DFT results

formula; space group; method; remark; formation enthalpy [eV/atom]
Rb4HgP2; R-3m, rhombohedral; r2SCAN; -; -0.46
SrCa4MgS6; C2/m; PBEsol; -; -2.05
LaNi4Ag; F-43m; OFR2; -; -0.19
La2Cr2C3; C2/m, monoclinic; HSE06; doubtful: it includes the strain energy of another functional's geometry; 0.07
Cs2SnIClBr2; Pm, monoclinic; PBEsol; -; -1.37
SrMg5; P6/mmm; vdW-DF3-opt2; -; -0.06
TiAu4; I4/m, tetragonal; HSE06; -; -0.27
Fe3PtPdNi7; Pmmm, orthorhombic; SevenNet-l3i5 (machine-learned potential); -; -0.08
HfCo3Si4; Pm, monoclinic; PBEsol; -; -0.50
ordered Zn0.25Hg0.75Te; P-43m, cubic; HSE06; -; -0.35
FeIr2Ge; Fm-3m, cubic; PBEsol; -; 0.01
ZnIrF6; P-31c; LDA; doubtful: it includes the strain energy of another functional's geometry; -2.03
Hf6RuRh; I4/mmm, tetragonal; MS-PBEl; -; -0.41
RbLiZnS2; I-4m2; r2SCAN; -; -1.34
RbLi2InF6; R-3, rhombohedral; r2SCAN; -; -3.02
GaAsO3; R3m; PBEsol; -; -1.54